DFT-PBE predicts that a two-dimensional structure of V₂PdS₄Se₂ has an average nearest-neighbor distance of 2.396 angstrom, a thickness d from the bottommost to the topmost atom of 3.527 angstrom, a lattice parameter a of 3.115 angstrom, a lattice parameter b of 18.21 angstrom and a mean distance between the vanadium site and the 7 closest atoms of 2.460 angstrom. DFT-PBE predicts that Nb₃TaCO₃ (R3m) (at the lattice parameters of TaNb₃CN₃) has an average nearest-neighbor distance of 2.190 angstrom and a mean distance between the oxygen site and the 6 closest atoms of 2.249 angstrom. DFT-PBEsol gives a two-dimensional structure of W₂VS₃Se₃ an average nearest-neighbor distance of 2.404 angstrom, a thickness d from the bottommost to the topmost atom of 3.423 angstrom, a lattice parameter a of 3.208 angstrom, a lattice parameter b of 16.70 angstrom and a mean distance between the vanadium site and the 6 closest atoms of 2.406 angstrom. DFT-PBE gives WTiO4 (Cmmm) (+1.2% shear strain between [100] and [001]) an average nearest-neighbor distance of 1.988 angstrom, a min. O–1NN distance of 1.968 angstrom and a longest O–neighbour distance in the first coordination sphere of 2.030 angstrom. DFT-PBEsol gives a two-dimensional structure of ReSeTe an average nearest-neighbor distance of 2.562 angstrom, a thickness d from the bottommost to the topmost atom of 3.659 angstrom, a lattice parameter a of 3.230 angstrom, a lattice parameter b of 6.102 angstrom and a mean distance between the rhenium site and the 6 closest atoms of 2.619 angstrom. DFT-PBEsol predicts that a two-dimensional structure of PbO has an average nearest-neighbor distance of 2.318 angstrom, a thickness d from the bottommost to the topmost atom of 2.397 angstrom, a lattice parameter a of 3.970 angstrom and a mean distance between the lead site and the 4 closest atoms of 2.318 angstrom. DFT-PBEsol gives rock-salt HfN (Fm-3m) (remark: doubtful) an average nearest-neighbor distance of 2.245 angstrom and a mean distance between the hafnium site and the 6 closest atoms of 2.245 angstrom. DFT-r2SCAN gives AlBP₂ (P3m1) (at the lattice parameters of GaBP₂) an average nearest-neighbor distance of 2.078 angstrom and a mean distance between the aluminum site and the 4 closest atoms of 2.276 angstrom. DFT-PBEsol predicts that CoCuSi2 (Pmc21) (+2.25% biaxial strain in the (001) plane, other dimensions held) has an average nearest-neighbor distance of 2.301 angstrom, a min. Co–1NN distance of 2.263 angstrom and a longest Co–neighbour distance in the first coordination sphere of 2.381 angstrom. DFT (LDA) gives ordered Cd₀.₅Zn₀.₅Se (R3m) (ε_biax = +2% in the (0001) plane, all other strains zero) an average nearest-neighbor distance of 2.493 angstrom, a min. Cd–1NN distance of 2.601 angstrom and a longest Cd–neighbour distance in the first coordination sphere of 2.625 angstrom. DFT-PBE predicts that GaSc₂N₃ (C2/m) (-3% uniaxial deformation along [100], cell otherwise fixed) has an average nearest-neighbor distance of 2.161 angstrom, a min. Ga–1NN distance of 2.115 angstrom and a longest Ga–neighbour distance in the first coordination sphere of 2.284 angstrom. DFT-PBE predicts that Al₃GaInN₅ (R3m) (ε_biax = +2% in the (0001) plane, all other strains zero) has an average nearest-neighbor distance of 1.946 angstrom, a min. N–1NN distance of 1.883 angstrom and a longest N–neighbour distance in the first coordination sphere of 2.108 angstrom. DFT-PBE gives Ti₂BiKO₆ (Pmm2) (at the lattice parameters of KBiHf₂O₆) an average nearest-neighbor distance of 2.049 angstrom and a mean distance between the titanium site and the 6 closest atoms of 2.105 angstrom. DFT-r2SCAN gives GaB₅As₆ (Pmm2) (-3% uniaxial deformation along [001], cell otherwise fixed) an average nearest-neighbor distance of 2.084 angstrom, a min. As–1NN distance of 2.036 angstrom and a longest As–neighbour distance in the first coordination sphere of 2.300 angstrom. DFT-r2SCAN predicts that SnWS₄ (Imma) (+1% uniaxial deformation along [010], cell otherwise fixed) has an average nearest-neighbor distance of 2.436 angstrom, a min. Sn–1NN distance of 2.625 angstrom and a longest Sn–neighbour distance in the first coordination sphere of 2.647 angstrom. DFT (LDA) gives ordered As₂S₁.₅Te₁.₅ (Immm) (at the lattice parameters of Sb₄S₃Te₃) (remark: doubtful: a control may not isolate what it is meant to, or may not be quite as described) an average nearest-neighbor distance of 2.643 angstrom and a mean distance between the arsenic site and the 6 closest atoms of 2.951 angstrom. DFT-PBE gives Mg₆SeTe₅ (P3m1) ([1-100], [0001] shear strain component = +1.8%) an average nearest-neighbor distance of 2.753 angstrom, a min. Mg–1NN distance of 2.588 angstrom and a longest Mg–neighbour distance in the first coordination sphere of 2.824 angstrom. DFT-PBEsol predicts that In2PAs (P-4m2) (+3.6% shear strain between [110] and [001]) has an average nearest-neighbor distance of 2.563 angstrom, a min. In–1NN distance of 2.550 angstrom and a longest In–neighbour distance in the first coordination sphere of 2.626 angstrom. DFT-PBE gives SnSi5C6 (P3m1) (+2.4% biaxial strain in the (0001) plane, other dimensions held) an average nearest-neighbor distance of 1.921 angstrom, a min. C–1NN distance of 1.862 angstrom and a longest C–neighbour distance in the first coordination sphere of 2.084 angstrom. DFT-PBE predicts that CuNiIr₂ (P-6m2) (at the lattice parameters of Co₂NiCu) has an average nearest-neighbor distance of 2.494 angstrom and a mean distance between the iridium site and the 12 closest atoms of 2.509 angstrom. DFT-PBEsol predicts that Ni₅CoO₆ (P-3m1) (ε_biax = +2.4% in the (0001) plane, all other strains zero) has an average nearest-neighbor distance of 2.094 angstrom, a min. Co–1NN distance of 2.126 angstrom and a longest Co–neighbour distance in the first coordination sphere of 2.126 angstrom. PBE+D3(BJ) predicts that SnSe₂ (P-3m1) (at the lattice parameters of PtSe₂) has an average nearest-neighbor distance of 2.651 angstrom and a mean distance between the tin site and the 6 closest atoms of 2.651 angstrom. DFT-r2SCAN predicts that CaO (Fm-3m) (at the lattice parameters of SrO) has an average nearest-neighbor distance of 2.585 angstrom and a mean distance between the calcium site and the 6 closest atoms of 2.585 angstrom. DFT-r2SCAN gives In4YSc3N8 (P3m1) (-3% biaxial strain in the (11-20) plane, other dimensions held) an average nearest-neighbor distance of 2.102 angstrom, a min. Y–1NN distance of 2.151 angstrom and a longest Y–neighbour distance in the first coordination sphere of 2.288 angstrom.